Fr$_3$KPo$_2$ [P$\bar{4}$m2, No. 115] by HSE06 -> calculated smallest valence-to-conduction band separation at the same k-point 1.79 eV, calculated energy gap including spin-orbit interaction 1.25 eV, calculated SOC-corrected minimum direct gap 1.27 eV
FePdCl6 [C2/c] by HSE06 -> calculated smallest valence-to-conduction band separation at the same k-point 1.87 eV
CaAl2F8 [C2/c] by HSE06 -> calculated smallest valence-to-conduction band separation at the same k-point 9.90 eV, calculated energy gap including spin-orbit interaction 9.78 eV
BaSrPb [Pnma, No. 62] by r2SCAN -> calculated smallest valence-to-conduction band separation at the same k-point 0.32 eV, calculated energy gap including spin-orbit interaction 0.19 eV
Cs$_4$B$_9$S$_9$ [P$\bar{1}$, No. 2] by r2SCAN -> calculated smallest valence-to-conduction band separation at the same k-point 3.46 eV
Cs$_2$PbMgI$_6$ [Fm$\bar{3}$m, No. 225] by HSE06 -> calculated smallest valence-to-conduction band separation at the same k-point 3.21 eV, calculated energy gap including spin-orbit interaction 2.37 eV, calculated SOC-corrected minimum direct gap 2.70 eV
Cr3Sb(PO4)6 [P1] by HSE06 -> calculated smallest valence-to-conduction band separation at the same k-point 1.16 eV, calculated energy gap including spin-orbit interaction 1.14 eV
ZnBrF [P2$_1$/c, No. 14] by HSE06 -> calculated smallest valence-to-conduction band separation at the same k-point 5.19 eV, calculated energy gap including spin-orbit interaction 5.04 eV
MgTi$_2$Se$_4$ [C2/m, No. 12] by HSE06 -> calculated smallest valence-to-conduction band separation at the same k-point 0.96 eV
Co$_3$OF$_5$ [Pmn2$_1$, No. 31] by HSE06 -> calculated smallest valence-to-conduction band separation at the same k-point 2.68 eV
CuMn2Ti3(PO4)6 [P1] by HSE06 -> calculated smallest valence-to-conduction band separation at the same k-point 3.46 eV
KTbTe$_4$ [P4/nbm, No. 125] by HSE06 (remark: 4f levels left out) -> calculated smallest valence-to-conduction band separation at the same k-point 1.60 eV, calculated energy gap including spin-orbit interaction 0.61 eV, calculated SOC-corrected minimum direct gap 1.53 eV
Cs$_2$ZnSiO$_4$ [Cmc2$_1$, No. 36] by HSE06 -> calculated smallest valence-to-conduction band separation at the same k-point 5.24 eV, calculated energy gap including spin-orbit interaction 5.18 eV
Ca$_2$LaCu$_2$GaO$_7$ [Ima2, No. 46] by HSE06 -> calculated smallest valence-to-conduction band separation at the same k-point 3.01 eV
C$_{18}$H$_{16}$B$_2$F$_8$N$_4$ [P$\bar{1}$, No. 2] by HSE06 -> calculated smallest valence-to-conduction band separation at the same k-point 2.86 eV, calculated energy gap including spin-orbit interaction 2.83 eV
LiTl2PuBr6 [P21/c] by r2SCAN+U -> calculated smallest valence-to-conduction band separation at the same k-point 1.99 eV, calculated energy gap including spin-orbit interaction 1.74 eV